crystal  case  method  remark  Ru 3d5/2 binding energy (referenced to the Fermi level, calibrated to one measured line) [eV]  XPS chemical shift of Ru 3d5/2 from the substrate component [eV]  Ru 3d5/2 BE shift from the substrate line (initial-state part only) [eV]  Ru 3d5/2 final-state shift vs. the substrate line [eV]
clean (0001) surface of ruthenium  surface Ru atom (bonded to 9 Ru, and to 2 C of the adsorbate; level with the adsorbate-free surface's top heavy atom; one of 2 alike) beside the adsorbed product of the step RuCp2 → C10H9Ru* + H* (RuCp2 dissociates at a C-H bond of a ring), coverage 0.99 per nm²  r²SCAN ΔSCF on r²SCAN+rVV10 geometries  its lab check passed, but had no case like this; the product may have lower forms  279.73  -0.26  -0.21  -0.05